Simulation summary

RuNb3 in Pm-3n, No. 223 by PBEsol -> electron-phonon coupling constant λ 0.552, electrons' mean free path at 300 K 3.941 nm
AlCoLa in C2/m, No. 12 by PBEsol -> electron-phonon coupling constant λ 0.394, electrons' mean free path at 300 K 3.817 nm
Zr3TaC4 in Pm-3m, No. 221, on the lattice of TaTi3C4 by r2SCAN -> electron-phonon coupling constant λ 0.342, electrons' mean free path at 300 K 15.13 nm
Zr2VCN in C2 by r2SCAN -> electron-phonon coupling constant λ 0.413, electrons' mean free path at 300 K 3.848 nm